Within HSE06, interstitial Cu (Cu_i) in c-In2O3 is found to have a nearest-neighbour distance d_NN of Cu (neighbour: O), charge +3 of 2.03 angstrom, a nearest-neighbour distance d_NN of Cu (neighbour: O), charge +2 of 2.04 angstrom and a nearest-neighbour distance d_NN of Cu (neighbour: O), charge +1 of 1.91 angstrom.
Al-site Be (Be_Al) in sapphire (Al2O3) (defect charge -1, Be in a relaxed off-site position, scattering by free carriers excluded, 1e20 defects per cm³) was studied in r²SCAN + T-matrix and Boltzmann transport (remark: this method missed its lab check on dopants that give free carriers; the defect's scattering is probably a little low), where its κ_L (⊥ c, 300 K) equals 34.6 W/(m·K) and its c-axis lattice thermal conductivity κ_L at room temperature equals 34.5 W/(m·K).